non-crystalline InGaZnO4, Zn atom (bonded to 4 O; 3.31 Å from the defect) at an O vacancy holding one H (charge -1; as H on metal; the missing O was bonded to 2 In, 1 Ga and 1 Zn; nearest metals In at 2.1 Å, Ga at 2.1 Å, Zn at 2.2 Å, In at 2.3 Å and Zn at 3.3 Å) by LAK on r2SCAN geometries (remark: such values missed their lab check; a learned potential made the glass; it may ionize in a larger cell; metals trap two of the electrons, and in HSE06 such forms are almost never as stable as charge +1; the sign means little, as η is near 1) => quadrupole coupling C_Q of ⁶⁷Zn -17.5 MHz